Calculated properties

compound & case & functional & remark & result \\
\hline
gas-phase dissociative electron attachment e⁻ + Hf(OMe)4(CO) → Hf(OMe)3(CO)⁻ + OCH3 & - & PBE0-D3(BJ)//ωB97X-D3(BJ) & not checked against measurements & thermochemical threshold at 0 K 3.27 eV \\
pre-reactive complex in the gas-phase insertion reaction of NbCl$_5$ with SiF$_2$ to give Nb(SiClF$_2$)Cl$_4$ & singlet & r²SCAN-D4//ωB97X-D3(BJ) & not checked against measurements & H − H(separated reactants) at 298 K -39.6 kJ mol⁻¹ \\